DFT results

Calculations on a (110)-oriented surface of monoclinic Sn2Ag3Au4 (C2/m, No. 12) (d_slab = 7.7 Å) with r²SCAN+D3(BJ) (remark: doubtful: it includes the strain energy of another functional's geometry) yield a surface energy of 1.06 J/m2.

With HSE06, we obtain for hexagonal Pd2Ca6Ge (P-62m, No. 189) a density of states within about 0.2 eV of the Fermi level of 0.475 states/eV per atom.

Calculations on orthorhombic CuScBaTe2Se (Cmc21, No. 36) with PBEsol yield a volume of 26.9 Å³/atom.

With PBEsol, we obtain for a Cd-on-Au substitution (site 1 of 3) in orthorhombic AgAu5Pd2 (Pbam, No. 55) (1-in-20 replacement) a density of states within about 0.4 eV of the Fermi level of 0.339 states/eV per atom.

Calculations on Nb substituting for Ti in TiCo2NiSi5 (P3m1) (1 in 4) with r²SCAN yield a density of states within about 0.4 eV of the Fermi level of 0.364 states/eV per atom.

Calculations on a neutral vacancy on the O sublattice (2-fold site) in orthorhombic Al5N3O3 (Pmm2, No. 25) (44-atom supercell) with revTPSS yield a calculated widest gap near the Fermi level of 2.523 eV and a calculated gap between filled and empty levels of 2.523 eV.

Calculations on a neutral N vacancy (site 3 of 6) in Cr3NbTi2N6 (P3m1) (48-atom cell, from the pure elements) with r²SCAN yield a formation energy of 2.77 eV.

Calculations on a neutral F interstitial in trigonal HgLiRbF6 (P312, No. 149) (27-atom supercell) with optB88-vdW yield a density of states within about 0.4 eV of the Fermi level of 0.417 states/eV per atom.

Calculations on a (0001)-oriented surface of trigonal SnGa2Mn2 (P-3m1, No. 164) (d_slab = 9.9 Å) with PBEsol yield a surface energy of 1.70 J/m2.

Calculations on a (101)-oriented surface of tetragonal ordered Ba0.8Ca0.2F2 (I4/m, No. 87) (d_slab = 10.2 Å) with HSE06 yield a mean distance to the nearest neighbour of 2.440 Å, a distance between the film's outermost nuclei of 10.73 Å and a shortest distance between two atoms of 2.238 Å.

With r²SCAN+D3(BJ), we obtain for Sn2GeSi3N8 (Cc) (remark: doubtful) a hole mass (harmonic mean over directions) of 1.504 m_e.

With HSE06, we obtain for a film, in (100) orientation, of Cu5Pd7 (thickness ≈ 7 Å, indexed as {10-10} in the underlying hexagonal cell) a density of states within about 0.2 eV of the Fermi level of 0.344 states/eV per atom.

Calculations on an Al-on-Ta substitution in trigonal tantalum diboride (P-3m1, No. 164) (1-in-18 replacement) with PBEsol yield a density of states within about 0.4 eV of the Fermi level of 0.313 states/eV per atom.

Calculations on a (10-10)-oriented surface of hexagonal In3RhCa3Ge2 (P-62m, No. 189) (d_slab = 12.7 Å) with PBEsol yield a surface energy of 0.96 J/m2.

Calculations on the (11-20) surface of AgCl (R3m) (6.3 Å film) with PET-OMAD-S (machine-learned potential) yield a surface energy of 0.06 J/m2.

Calculations on BaCu4As2 (R-3m) with MS-PBEl yield a density of states within about 0.2 eV of the Fermi level of 0.284 states/eV per atom.

With HSE06, we obtain for a (11-20)-oriented surface of rhombohedral VBaF6 (R-3m, No. 166) (d_slab = 11.1 Å) a largest spin moment on one atom of 0.827 μB.

With BLYP, we obtain for tetragonal AgKSe (P4/nmm, No. 129) (remark: doubtful: it includes the strain energy of another functional's geometry) a formation energy of -0.70 eV/atom.

Calculations on the (11-20) surface of Nb3WC4 (R-3m) (6.3 Å film) with PBEsol (remark: doubtful) yield a density of states within about 0.2 eV of the Fermi level of 0.548 states/eV per atom.

Calculations on the (001) surface of MgScZn3 (Cmcm) (8.7 Å film) with WC yield a density of states within about 0.2 eV of the Fermi level of 0.786 states/eV per atom.

With MACE-MPA-0 (machine-learned potential), we obtain for NbNi4 (Imma) a lowest optical phonon at the zone centre (negative if imaginary) of 81.68 cm⁻¹.

Calculations on neutral interstitial H in monoclinic AuRbCsP (P21/m, No. 11) (32-atom supercell) with DD-r²SCANH (remark: doubtful) yield a net spin moment of the cell of 1 μB.

Calculations on a Cu-on-Co substitution (next to 4 Co, 2 Ir and 6 Ni) in orthorhombic Ni5Co6Ir (Cmmm, No. 65) (1-in-18 replacement) with r²SCAN yield a lattice constant a of 3.559 Å, a lattice constant b of 10.38 Å, a lattice constant c of 7.194 Å, a mean distance from the doped site to its 12 nearest neighbours of 2.533 Å and a change in volume per atom of 0.191 %.

Calculations on a (010)-oriented surface of monoclinic AlGa2BAs4 (Cm, No. 8) (d_slab = 5.7 Å) with r²SCAN yield a calculated smallest direct gap of 0.352 eV.